{"compound": "adsorbate-free Mo(110)", "system": "band of the antisymmetric Mo-O stretch of O bonded to C and three Mo (one mode per cell) at the reacting site before the step OMe* → H2C=O* + H* (earlier: OMe is adsorbed alone), cell area 1.1 nm²", "method": "rev-vdW-DF2", "remark": "not checked against measurements", "infrared intensity (per cell, field normal to the surface) [km/mol]": 0.0}
{"compound": "the reaction TiI4(g) + 2 SiCl4(g) + 6 H2(g) → TiSi2(s) + 8 HCl(g) + 4 HI(g)", "method": "RPBE//rev-vdW-DF2", "remark": "this method missed its lab check, putting depositions too far uphill", "electronic reaction energy [eV]": 8.30, "reaction free energy with each gas at 1 bar (200 °C) [eV]": 5.91, "reaction free energy with each gas at 1 bar (300 °C) [eV]": 5.43, "reaction free energy with each gas at 1 bar (400 °C) [eV]": 4.96}
{"compound": "p(2×2)-O/Ir(111) (0.25 ML, fcc hollow)", "system": "Co atom (bonded to 7 C, and to Ir of the surface) of intact adsorbed CoCp(CO)2, θ = 0.98 nm⁻²", "method": "r2SCAN on r2SCAN+rVV10 geometries", "remark": "at best metastable, as a reacted form is lower; a bond of the surface opens", "Bader charge of Co (ground state) [e]": 0.60, "Bader charge of Co (with the core hole, counting its charge) [e]": 0.45, "adsorbate's gain of Bader electrons with the core hole (which overstates the charge transfer)": 1.05}
{"compound": "gas-phase conversion of In(CH3)(OH)2 to In(OH)3 via protonolysis by H2O with release of CH4", "method": "transition-state theory with Eckart tunneling on ωB97M-V//ωB97X-D3(BJ)", "remark": "this method missed its lab check on rates", "log10 of the rate constant in cm³ molecule⁻¹ s⁻¹ (100 °C, high-pressure limit)": -24.2, "log10 of the rate constant in cm³ molecule⁻¹ s⁻¹ (200 °C, high-pressure limit)": -22.0, "log10 of the rate constant in cm³ molecule⁻¹ s⁻¹ (300 °C, high-pressure limit)": -20.5, "log10 of the rate constant in cm³ molecule⁻¹ s⁻¹ (400 °C, high-pressure limit)": -19.4}
{"compound": "antipolar orthorhombic (Pbca) ZrO2 with Ge on 3.12% of the cation sites and Sn on 3.12% of the cation sites", "system": "stress-free, one quasi-random Zr30GeSnO64 cell", "method": "r2SCAN", "remark": "not checked against measurements", "energy relative to the polar Pca21 phase [meV per formula unit]": 9.1}
{"compound": "ZrSiO4", "space_group": "I41/amd", "system": "Al on Si's site next to interstitial H, charge +1, spin 1/2, about C1 symmetry, nucleus: O with 1 Si at 1.63 Å and 2 Zr at 2.13 to 2.34 Å, 2.68 Å from the atom with the most spin", "method": "DD-PBE0 on HSE06 geometries", "isotropic ¹⁷O hyperfine coupling a [MHz]": -9.99, "axial ¹⁷O hyperfine coupling b (A∥ = a + 2b) [MHz]": -10.2, "quadrupole coupling eQVzz/h of ¹⁷O [MHz]": 3.08, "net spin on the atom (in its Voronoi cell) [electrons]": 0.056}
{"compound": "amorphous In-Ga-Zn oxide (In:Ga:Zn = 1:2:1)", "system": "O atom (bonded to 2 Ga and 1 Zn; 3.41 Å from the defect) at an O vacancy with one H 3.9 Å away (charge -1; as H on metal; the missing O was bonded to 1 In and 2 Ga; the metals nearest to the vacant site are In at 1.4 Å, Ga at 1.7 Å, Zn at 2.2 Å, Ga at 2.8 Å and Zn at 3.6 Å)", "method": "r2SCAN", "remark": "not checked against measurements; a learned potential made the glass; metals trap two of the electrons, and in HSE06 such forms are almost never as stable as charge +1; without the cell's charged background, about 0.2 eV higher per unit of positive charge; with the core hole its sign may differ", "initial-state O 1s binding-energy shift (relative to its element's mean in the defect-free film) [eV]": 0.14, "initial-state O 1s binding-energy shift (relative to the same atom without the defect) [eV]": -0.20}
{"compound": "ligand redistribution MoH3Cl2(g) + AlH3(g) → MoH4Cl(g) + AlH2Cl(g)", "method": "ωB97X-D3(BJ)", "Mo-H distance (new bond in the first product) [Å]": 1.64, "Mo-H Mayer bond order (new bond in the first product)": 0.92, "Hirshfeld charge on the Mo in the first product [e]": 0.52, "Al-Cl distance (new bond in the second product) [Å]": 2.10, "Al-Cl Mayer bond order (new bond in the second product)": 1.18, "Hirshfeld charge on the Al in the second product [e]": 0.52}